C5FeO5 (space group C2/c), +2% biaxial strain in the (001) plane, other dimensions held
functional: GW (G₀W₀@r2SCAN)
theoretical lowest direct bandgap: 6.477 eV

monoclinic C<sub>6</sub>H<sub>6</sub>Se<sub>4</sub> (space group #4)
functional: DFT (LDA)
remark: doubtful
m<sub>h</sub>* (harmonic average over directions): 2.121 m_0

triclinic TiAu<sub>2</sub>Ag<sub>6</sub> intermetallic (space group #2), on the lattice of MnAu2Ag6
functional: PBEsol+DMFT
largest paramagnetic-state d-shell local moment at long times: 0.451 Bohr magnetons
instantaneous d-shell moment (maximum over sites): 1.733 Bohr magnetons
quasiparticle mass enhancement: 1.252

monoclinic TiSnPtSe<sub>6</sub> (titanium tin platinum selenide) (space group #8)
functional: rev-vdW-DF2
atomic volume: 23.1 Å^3/atom

tetragonal Ta<sub>2</sub>MoSi<sub>2</sub> (tantalum molybdenum silicide) (space group #127)
functional: DFT-r2SCAN
atomic volume: 15.2 Å^3/atom

Rb2MgHgF6 (space group Fm-3m)
functional: TPSSh
theoretical energy band gap: 4.33 eV

monoclinic HfTa<sub>2</sub>TiO<sub>8</sub> (hafnium tantalum titanium oxide) (space group #10)
functional: DFT-PBEsol
net magnetic moment μ: 0.11 μ_B/atom

PbSnSe2 (space group Amm2)
functional: MN15
theoretical lowest direct bandgap: 2.176 eV

tetragonal Y<sub>2</sub>BiO<sub>2</sub> (yttrium bismuth oxide) (space group #139), +3.6% uniaxial strain along [100]
functional: DFT-HSE06
theoretical energy band gap: 0.00 eV
experimental value: unstrained Y2BiO2 (I4/mmm): band gap 0 eV (a metal, no gap)

orthorhombic Sr<sub>2</sub>LiAgP<sub>2</sub> (strontium lithium silver phosphide) (space group #25)
functional: DFT-PBEsol
atomic volume: 22.3 Å^3/atom

β-tin monoselenide
functional: GW (G₀W₀@PBEsol)
remark: doubtful
theoretical energy band gap: 0.40 eV
experimental value: SnSe (Pnma): band gap 0.9 eV (indirect)

tetragonal NbRu<sub>5</sub>CuAl<sub>5</sub> intermetallic (space group #119)
functional: DFT-r2SCAN
elastic stiffness constant C<sub>33</sub>: 344.6 GPa
elastic stiffness constant C<sub>44</sub>: 115.3 GPa
ν<sub>H</sub>: 0.274
speed of sound (longitudinal, polycrystalline): 6.685 km/s
transverse elastic wave velocity in the polycrystal: 3.732 km/s
Debye temperature from elastic constants: 517.5 K